{"formula": "CsBa2SnS4Cl", "sg": "I4/mcm", "xc": "r²SCAN+rVV10", "n(Sn 5p) per atom summed over filled states": 2.0, "n(S 3p) per atom summed over filled states": 5.1, "mean energy of the filled sulfur 3p states measured from the valence band edge [eV]": -1.26, "n(Cl 3p) per atom summed over filled states": 5.8, "mean energy of the filled chlorine 3p states measured from the valence band edge [eV]": -2.40}
{"formula": "Co3TeO6", "sg": "R3", "xc": "r²SCAN+U", "n(Co 3d) per atom summed over filled states": 7.2, "mean energy of the filled cobalt 3d states measured from the valence band edge [eV]": -2.65, "n(Te 5s) per atom summed over filled states": 0.7, "mean energy of the filled tellurium 5s states measured from the valence band edge [eV]": -10.44, "n(Te 5p) per atom summed over filled states": 1.2, "mean energy of the filled tellurium 5p states measured from the valence band edge [eV]": -6.40}
{"formula": "Y2Sc4Ge3O2", "sg": "I4/mmm", "xc": "DFT (r2SCAN)", "n(Ge 4p) per atom summed over filled states": 3.4, "occupied Ge 4p band center relative to the Fermi level [eV]": -2.38, "n(O 2p) per atom summed over filled states": 4.9, "occupied O 2p band center relative to the Fermi level [eV]": -6.27}
{"formula": "Cr2Rh3Zn", "sg": "Pmmm", "xc": "DFT (r2SCAN)", "n(Cr 3d) per atom summed over filled states": 4.9, "occupied Cr 3d band center relative to the Fermi level [eV]": -2.03, "n(Rh 4d) per atom summed over filled states": 8.4, "occupied Rh 4d band center relative to the Fermi level [eV]": -2.70, "n(Zn 3d) per atom summed over filled states": 10, "occupied Zn 3d band center relative to the Fermi level [eV]": -7.21}
{"formula": "LaIn4SnS8", "sg": "R3m", "xc": "r²SCAN+rVV10", "n(Sn 5s) per atom summed over filled states": 1.8, "occupied Sn 5s band center relative to the Fermi level [eV]": -6.11, "n(Sn 5p) per atom summed over filled states": 1.7, "n(S 3p) per atom summed over filled states": 4.6, "occupied S 3p band center relative to the Fermi level [eV]": -3.68}
{"formula": "Pd8Sn2B", "sg": "Immm", "xc": "DFT (r2SCAN)", "n(B 2p) per atom summed over filled states": 2.2, "occupied B 2p band center relative to the Fermi level [eV]": -4.37}
{"formula": "La2Ni15Rh2", "sg": "R-3m", "xc": "DFT (r2SCAN)", "n(Rh 4d) per atom summed over filled states": 8.3, "occupied Rh 4d band center relative to the Fermi level [eV]": -2.97}
{"formula": "MnGeO", "sg": "Pmn2_1", "xc": "DFT (r2SCAN)", "n(O 2p) per atom summed over filled states": 5.1, "occupied O 2p band center relative to the Fermi level [eV]": -5.50}
{"formula": "CH3NH3C4H5O6", "sg": "P1", "xc": "r²SCAN+rVV10", "n(N 2p) per atom summed over filled states": 3.7, "mean energy of the filled nitrogen 2p states measured from the valence band edge [eV]": -6.94}
{"formula": "La3Ni2As2N3", "sg": "I4/mmm", "xc": "DFT (r2SCAN)", "n(As 4s) per atom summed over filled states": 1.4, "occupied As 4s band center relative to the Fermi level [eV]": -11.90, "n(As 4p) per atom summed over filled states": 3.2, "occupied As 4p band center relative to the Fermi level [eV]": -4.90, "n(N 2p) per atom summed over filled states": 3.9, "occupied N 2p band center relative to the Fermi level [eV]": -3.16}
{"formula": "La4C2Cl5", "sg": "Immm", "xc": "r²SCAN+rVV10", "n(Cl 3p) per atom summed over filled states": 5.4, "occupied Cl 3p band center relative to the Fermi level [eV]": -5.95}
{"formula": "Ba2CeNpS6", "sg": "P2_1/c", "xc": "r²SCAN+rVV10", "n(Np 5f) per atom summed over filled states": 3.9, "mean energy of the filled neptunium 5f states measured from the valence band edge [eV]": -0.75, "n(S 3p) per atom summed over filled states": 4.8, "mean energy of the filled sulfur 3p states measured from the valence band edge [eV]": -1.92}